- Ruddlesden-Popper Sr4Ti3O10 in which La occupies 2 of the Sr sites and Sc occupies 2 of the Ti sites in each 2-formula-unit cell, lowest-energy arrangement found, stress-free, space group P1, axes of the ideal Ruddlesden-Popper cell with a ≤ b: DFT-PBEsol (remark: not checked against measurements; the Ruddlesden-Popper cell can't hold tilts that may lower it) lattice constant a 3.914 Å, lattice parameter b 3.923 Å, c lattice parameter 28.441 Å, cell volume divided by the number of formula units 218.34 Å³, average bond angle at anions shared by neighboring octahedra 163.2 degrees, maximum lattice angle deviation from 90° 0.3 degrees
- zinc-doped zinc blende BeO, 41.7 at.% on the cation sublattice, cell and ions relaxed to zero stress, single Be28Zn20O48 SQS cell: DFT-r2SCAN (remark: not checked against measurements) a 4.110 Å
- cubic rocksalt (B1) AlN with indium and gadolinium substituting 4.17% and 4.17% of the cations, respectively, cell and ions relaxed to zero stress, single Al44In2Gd2N48 SQS cell: DFT (LDA) (remark: not checked against measurements) a 4.098 Å
- lanthanum- and vanadium-doped TiO2 anatase (1 La and 1 V in place of titanium in 16 formula units), lowest-energy config. found, stress σ = 0, s.g. P1, ideal anatase axes a ≤ b: DFT (LDA) (remark: not checked against measurements) lattice constant a 3.739 Å, lattice parameter b 3.746 Å, c lattice parameter 9.821 Å, cell volume divided by the number of formula units 34.39 Å³, maximum lattice angle deviation from 90° 0.6 degrees